compound & case & theory & remark & shortest Ga–N bond [Å] & maximum bond distance r$_{max}$(Ga–N) [Å] & bond length between surface Ga and adsorbate C [Å] \\
\hline
bare (10-10) face of GaN & surface Ga atom (bonded to 3 N, and to C of the adsorbate; 0.1 Å below the adsorbate-free surface's top heavy atom) beside intact adsorbed acetylacetone (enol), θ = 1.01 nm⁻² & r²SCAN+rVV10 & at best metastable, as a reacted form is lower & 1.90 & 1.97 & 2.08 \\